Simulation summary

Mo₅N₈W₃ in No. 8 | PET-MAD-S 1.6 (machine-learned potential) | energy of formation: -0.48 eV per atom
As₈In₃V₃ in No. 6 | LDA (remark: doubtful: it includes the strain energy of another functional's geometry) | energy of formation: 0.08 eV per atom